Computed values

formula  space group  case  functional  volume per atom [Å³ per atom]
MgCeCo2P2  P-3m1  -  SevenNet-l3i5 (machine-learned potential)  14.9
SnCoLa3  #221  +1.6% biaxial strain in the (111) plane  HISS+SOC  30.1